Computed values

Task: estimate the r2SCAN result for CuAu3 in P6_3/mmc, #194.
Answer: near-Fermi-level density of states (DOS, window half-width ≈ 0.4 eV) 0.275 states/eV per atom

Task: estimate the rMS-RPBEl result for a Cd_Mg center in Ca2MgPt4Al3 in P-4m2, #115 (1/4 substitution).
Answer: near-Fermi-level density of states (DOS, window half-width ≈ 0.4 eV) 0.423 states/eV per atom

Q: What does HSE06 give for a neutral N_i center in BaSr4Ca4 in I4/mmm, #139 (calculated in a cell of 27 atoms)?
A: The near-Fermi-level density of states (DOS, window half-width ≈ 0.4 eV) is 0.896 states/eV per atom.

Q: What does r2SCAN+SOC give for an Au_Sc center in Sc2C in P-3m1, #164 (1/18 substitution)?
A: The near-Fermi-level density of states (DOS, window half-width ≈ 0.4 eV) is 0.647 states/eV per atom.

Q: What does PBEsol give for a neutral B_i center in Ti6Ga2N in P4/mmm, #123 (calculated in a cell of 36 atoms)?
A: The near-Fermi-level density of states (DOS, window half-width ≈ 0.4 eV) is 0.968 states/eV per atom.

Q: What does PBEsol give for a W_Ti center in Ti2NbTa2C5 in R-3m, #166 (1/8 substitution)?
A: The near-Fermi-level density of states (DOS, window half-width ≈ 0.4 eV) is 0.311 states/eV per atom.

Q: What does PBEsol give for PtGe2 in P-1, #2?
A: The near-Fermi-level density of states (DOS, window half-width ≈ 0.4 eV) is 0.409 states/eV per atom.

Task: estimate the LDA result for a Hf_Ta center (site 1 of 2) in 6R-TaS2 (1/8 substitution) (remark: doubtful: the cells may differ in a second way, such as a distortion that only some of them made, so their differences needn't come from the stated change).
Answer: near-Fermi-level density of states (DOS, window half-width ≈ 0.4 eV) 0.466 states/eV per atom